First-principles data

We ran HISS on interstitial hydrogen near the interfaces of a Hf0.5Zr0.5O2/SiO2 bilayer dielectric on Si(001) (0.7 Å into the amorphous SiO2 from interface 2, the first interface of SiO2 with Hf0.5Zr0.5O2, bonded to 1 O at charge +1, bonded to 1 Hf at charge -1) (remark: one site in one model; its depth differs with its charge; the same calculation in HSE06 missed its lab check) and found that its defect level (+1/-1) above EV of silicon is 0.73 eV.